| Compound | Symmetry | Method | Computed bandgap [eV] |
|---|---|---|---|
| PdBrCl | P2₁/c | HSE06 | 2.35 |